harmonic transition-state theory on RPBE//rev-vdW-DF2 predicts that the reaction Mo(N(CH3)2)* → Mo(CH3NCH2)* + H* on Mo(321) has a lg(k_fwd/s⁻¹) at 200 °C of 7.9, a lg(k_fwd/s⁻¹) at 300 °C of 8.7, a lg(k_fwd/s⁻¹) at 400 °C of 9.3 and a log10 of the reverse rate constant in s⁻¹ at 300 °C, per site at unit coverages of 2.2.
harmonic transition-state theory on r2SCAN+rVV10//rev-vdW-DF2 predicts that the reaction Ru(chd)(CO)3* → Ru(cyclo[CH2CHCHCHCHCH])(CO)3* + H* on Ru(0001) precovered with 3.8 NH per nm² (1.59 nm² cell, chd: 1,3-cyclohexadiene) (remark: the same calculation in rev-vdW-DF2 missed its lab check on clean surfaces' barriers; may be too fast, as any rise to the separated fragments isn't counted) has a lg(k_fwd/s⁻¹) at 200 °C of 9.2, a lg(k_fwd/s⁻¹) at 300 °C of 10.0, a lg(k_fwd/s⁻¹) at 400 °C of 10.6 and a log10 of the reactive sticking probability at 300 °C, assuming no blocking by the layer of 0.0.
harmonic transition-state theory on optB88-vdW//rev-vdW-DF2 gives NH₂NH(ads) → NH₂(ads) + NH(ads) on Cu(111) (remark: the same calculation in rev-vdW-DF2 missed its lab check on barriers) a lg(k_fwd/s⁻¹) at 200 °C of 4.6, a lg(k_fwd/s⁻¹) at 300 °C of 6.3, a lg(k_fwd/s⁻¹) at 400 °C of 7.4 and a log10 of the reverse rate constant in s⁻¹ at 300 °C, per site at unit coverages of -0.3.
harmonic transition-state theory on rev-vdW-DF2 predicts that the reaction Al(C2H5)(EtCp)* → Al(EtCp)* + C2H5* on Al/Ni-terminated NiAl(110) (remark: this method missed its lab check on barriers) has a lg(k_fwd/s⁻¹) at 200 °C of 9.3, a lg(k_fwd/s⁻¹) at 300 °C of 9.8, a lg(k_fwd/s⁻¹) at 400 °C of 10.1 and a log10 of the reverse rate constant in s⁻¹ at 300 °C, per site at unit coverages of 9.1.
harmonic transition-state theory on rev-vdW-DF2 gives the reaction Rh(hfac)* → Rh(CF3C(O)CC(CF3)O)* + H* on Rh(111) (hfac: hexafluoroacetylacetonate) (remark: this method missed its lab check on barriers) a lg(k_fwd/s⁻¹) at 200 °C of 3.8, a lg(k_fwd/s⁻¹) at 300 °C of 5.5, a lg(k_fwd/s⁻¹) at 400 °C of 6.6 and a log10 of the reverse rate constant in s⁻¹ at 300 °C, per site at unit coverages of 4.0.